Calculated properties

| compound | system | theory | remark | result |
|---|---|---|---|---|
| gaseous SiMeI2 | name: diiodo(methyl)silicon | ωB97M-V//ωB97X-D3(BJ) | - | contribution of silicon 3p atomic orbitals to the molecular orbital that loses an electron on vertical ionization 41 %; contribution of iodine 5p atomic orbitals to the molecular orbital that loses an electron on vertical ionization 33 %; contribution of silicon 3s atomic orbitals to the molecular orbital that loses an electron on vertical ionization 16 %; contribution of carbon 2p atomic orbitals to the molecular orbital that loses an electron on vertical ionization 4 %; root-mean-square radius of the orbital emptied on vertical ionisation 2.1 Å |
| amorphous ternary oxide containing indium and zinc in a mole ratio of 1 to 1 | O atom (bonded to 2 In and 2 Zn; 2.85 Å from the defect) at interstitial H (charge +1; as a hydroxyl; nearest metals Zn at 2.2 Å, Zn at 2.3 Å, In at 2.4 Å, Zn at 2.8 Å and In at 2.9 Å) | HSE06 on r2SCAN geometries | such values missed their lab check; a learned potential made the glass; the sign means little, as η is near 1 | ¹⁷O quadrupole coupling C_Q (eQV_zz/h) -1.26 MHz |
| gaseous SnCl3(OAc)⁺ | doublet, rearranged, cation of: (acetato)trichlorotin | ωB97X-D3(BJ) | - | zero point energy (ZPE) 1.456 eV |
| amorphous oxide with a metal composition of In:Ga:Zn = 2:1:1 | O atom (bonded to 1 In and 2 Ga; 2.89 Å from the defect) at interstitial H (charge +1; as a hydroxyl; nearest metals Ga at 2.4 Å, In at 2.7 Å, In at 2.8 Å, Ga at 2.9 Å and Zn at 3.0 Å) | r2SCAN | not checked against measurements; a learned potential made the glass; without the cell's charged background, about 0.2 eV higher per unit of positive charge; with the core hole its sign may differ | initial-state chemical shift of the O 1s binding energy from its mean in the defect-free film 0.44 eV; initial-state O 1s core-level binding energy shift relative to the same atom in the defect-free structure 0.00 eV |
| free pair of neutral phosphorus and chlorine atoms | state: lowest found, energy reference: free atoms | scalar-relativistic Hartree-Fock | not checked against measurements | interatomic potential energy U(r) at r = 0.45 Å 876.7 eV; interatomic potential energy U(r) at r = 0.5 Å 650.5 eV; interatomic potential energy U(r) at r = 0.6 Å 384.8 eV; interatomic potential energy U(r) at r = 0.7 Å 246.4 eV; interatomic potential energy U(r) at r = 0.8 Å 166.8 eV; interatomic potential energy U(r) at r = 0.9 Å 114.0 eV |
| solid Zn(C8H14NO)2 (C8H14NO has SMILES CCCN=C(C)C=C(C)[O-]) | C2 molecular crystal, primitive cell of 2 formula units | rev-vdW-DF2 | - | volumetric mass density 1.346 g/cc; unique-axis length 5.681 Å |
| gas-phase ligand exchange Ir(acac)(CO)2 + Al(C2H5)3 → Ir(C2H5)(CO)2 + Al(C2H5)2(acac) | acac: acetylacetonate | r2SCAN-D4//ωB97X-D3(BJ) | not checked against measurements | 298 K activation enthalpy for the singlet channel measured from the separated-reactant asymptote -14.1 kJ mol⁻¹ |
| clean NiAl(110) surface | reaction MoCl5 → MoCl4* + Cl*, 10 Pa gas pressure, 0.92 nm² cell | transition-state theory on r2SCAN+rVV10 | this method missed its lab check on sticking probabilities; a higher saddle may lie on the way; an upper limit; no saddle was found | log10 γ (γ = reaction probability per collision) at 250 °C 0.0 |